We ran HSE06@PBE on an ultrathin sheet of SnSb2Se2Te2 (2L, parallel orientation, Te eclipsing Te) (remark: doubtful: the gap is so narrow that the bands may be crossed or inverted) and found that its computed smallest direct gap is 0.212 eV.

We ran HSEsol on a sheet of MoSSe (two layers, turned 180°, S over Mo) and found that its computed smallest direct gap is 1.645 eV.

When a sheet of PtS2 (two layers, parallel, S over S) is calculated with HSE06@PBE, the computed smallest direct gap is 2.258 eV.

We ran HSE06@PBE on an ultrathin sheet of MoTe2 (2L, θ = 180°, Te atop Mo) and found that its computed smallest direct gap is 1.464 eV.

We ran hybrid DFT (HSE06) on an ultrathin sheet of WTe2 (2L, θ = 180°, Te atop W) (remark: doubtful: the step to a band edge, which was taken from another method's bands, may not hold here) and found that its computed smallest direct gap is 1.559 eV.

We ran PBEsol+D3(BJ) on an ultrathin sheet of GaSe (2L, θ = 180°, Se atop Ga) and found that its computed smallest direct gap is 1.740 eV.

We ran revPBE+D3(BJ) on a sheet of Zn2PBr (two layers, turned 180°, Br over Zn) and found that its computed smallest direct gap is 0.187 eV.

We ran RPBE+D3 on a sheet of InGaSSe (two layers, parallel, Se over a hollow) and found that its computed smallest direct gap is 1.304 eV.

We ran PBE+D3(BJ) on an ultrathin sheet of ordered AlTe0.5Se0.5 (bilayer, parallel stacking, Se over Al) and found that its computed smallest direct gap is 1.771 eV.

We ran PBE+D3(BJ) on a sheet of BiSbSTe2 (two layers, turned 180°, Te over Sb) and found that its computed smallest direct gap is 0.639 eV.

We ran hybrid DFT (HSE06) on an ultrathin sheet of Bi2SeTe2 and found that its computed smallest direct gap is 1.760 eV.

When an ultrathin sheet of InSe (bilayer, one layer rotated by 180°, Se at the hollow site) is calculated with rev-vdW-DF2, the computed smallest direct gap is 0.910 eV.

When an ultrathin sheet of ordered GaTe0.5Se0.5 is calculated with DFT (PBE), the computed smallest direct gap is 1.252 eV.

We ran revPBE+D3(BJ) on an ultrathin sheet of InS (bilayer, parallel stacking, S over In) and found that its computed smallest direct gap is 1.460 eV.

We ran PBE0@PBE on a sheet of WO2 (two layers, turned 180°, O over W) and found that its computed smallest direct gap is 3.136 eV.

We ran hybrid DFT (HSE06) on a sheet of PtSe2 (two layers, parallel, Se over a deeper Se) and found that its computed smallest direct gap is 1.270 eV.